| crystal | system | theory | remark | wave number (harmonic) [cm^-1] |
|---|---|---|---|---|
| α-cristobalite SiO2(101) surface with 4.9 single silanol groups per nm² | band of the Si-O stretch of OH bonded to Si (mixed with the bend of OH bonded to Si; motion of the slab's own bonds; the lower in wavenumber of 2 such; one mode per cell) at the reacting site after the step O-SiMe3* + BCl3 → O-BCl2* + SiMe3Cl (earlier: SiMe3(NMe2) binds at O-H and loses NMe2 as HNMe2), 1.6 nm² cell | DFT-PBEsol | such values missed their lab check in r2SCAN+rVV10; the product may have lower forms | 881 |